[HSE06] orthorhombic MgSnN2, Sn-on-N antisite defect, site 4a: 0.09 0.13 0.38 (remark: further charges may be stable): transition level above valence band (+1/0) = 1.68 eV, transition level below conduction band (+1/0) = 0.59 eV
[r2SCAN with HSE06 band edges] BaAl4O7 in Pmn21, no. 31, N on the O site, Wyck. 4b, frac. coords. 0.22 0.86 0.33: transition level above valence band (+3/+2) = 1.17 eV, transition level below conduction band (+3/+2) = 4.89 eV, transition level above valence band (0/-1) = 2.49 eV, transition level below conduction band (0/-1) = 3.57 eV
[HSE06] Ag2InGaO4 in P-3m1, no. 164, O monovacancy, 2d (1/3, 2/3, z) with z = 0.42 (remark: further charges may be stable): transition level above valence band (+2/+1) = 0.84 eV, transition level below conduction band (+2/+1) = 0.91 eV, transition level above valence band (+1/0) = 1.34 eV, transition level below conduction band (+1/0) = 0.41 eV
[HSE06] Mg4TiN4 in P-1, no. 2, Li on the Mg site, Wyckoff site 2i, x = 0.24, y = 0.98, z = 0.09 (remark: further charges may be stable): transition level above valence band (0/-1) = 0.64 eV, transition level below conduction band (0/-1) = 2.14 eV